DFT results

Crystal	Space group	measured	Theory	Remark	ΔHf [eV per atom]
Ti₂PSn	P6₃/mmc, #194	-	DFT-PBEsol	-	-0.88
MoHfN₂	P-3m1, #164	-	DFT-PBE	-	-0.86
ZrSiC₂	P6₃mc, #186	-	DFT-PBE	-	-0.01
Hf2Zr3TiN6	P3m1	-	PET-OMAD-S (machine-learned potential)	-	-1.95
Pt2PdIrSi4	Pm	-	DFT-PBEsol	-	-0.74
Al₅C₃N	P6₃mc, #186	-	PET-OMat-S (machine-learned potential)	-	-0.39
BiNaS₂	P4/mmm, #123	-	PBE+D3(BJ)	-	-0.80
VN	P6₃/mmc, #194	VN (face centred cubic, Fm-3m): formation enthalpy = -218 kJ/mol	WC	doubtful: it includes the strain energy of another functional's geometry	-1.19
B₃AlN₂Sb₂	P3m1, #156	-	rSCAN	doubtful: it includes the strain energy of another functional's geometry	0.28
Fe₂PdCo₃	P3m1, #156	-	DFT-PBE	-	0.09
NiPd₂WSi₂	P3m1, #156	-	PET-OMat-S (machine-learned potential)	-	-0.22
Zr3HfO8	P4/mmm	-	DFT (r2SCAN)	-	-3.70